| formula | space group | system | theory | Bader charge on a single N atom at 2.8 Å from the defect centre, the lower of 2 distinct values there [e] | Bader charge on a single N atom at 2.8 Å from the defect centre, the higher of 2 distinct values there [e] | QTAIM charge of a single N atom 3.3 Å away from the defect centre [e] | QTAIM charge of a single N atom 3.5 Å away from the defect centre [e] | 2-atom average of the Si net atomic charge (Bader) at 3.5 Å from the defect center [e] | 3-atom average of the Si net atomic charge (Bader) at 3.7 Å from the defect center [e] |
|---|---|---|---|---|---|---|---|---|---|
| beta-Si3N4 | P63/m | C on Si's site next to Mg on Si's site, charge -2 | r2SCAN | -2.28 | -1.87 | -2.28 | -2.32 | 3.07 | 3.08 |